Simulation summary

1. a shorted capacitor of polar (Pca21) Hf0.5Zr0.5O2 (001) between Ti-ended TiN(111) electrodes, 8 cation planes thick, ordered alloy, rock-salt TiN strained to fit the film, abrupt single-domain model, polarization counted from cubic fluorite, polarized from bottom to top, with one O moved from the film's outermost layer into the electrode at the top interface, one per 79 Å², neutral cell, planes counted from the interface that the polarization points away from: r²SCAN+rVV10 (remark: not checked against measurements; an electrode reconstructed; the defect may be spread over several sites; the film became distorted at an interface) band shift ΔE in cation layer 1 (defective minus pristine, Fermi levels aligned) 0.01 eV, band shift ΔE in cation layer 2 (defective minus pristine, Fermi levels aligned) 0.04 eV, band shift ΔE in cation layer 3 (defective minus pristine, Fermi levels aligned) 0.09 eV, band shift ΔE in cation layer 4 (defective minus pristine, Fermi levels aligned) 0.13 eV, band shift ΔE in cation layer 5 (defective minus pristine, Fermi levels aligned) 0.17 eV, band shift ΔE in cation layer 6 (defective minus pristine, Fermi levels aligned) 0.20 eV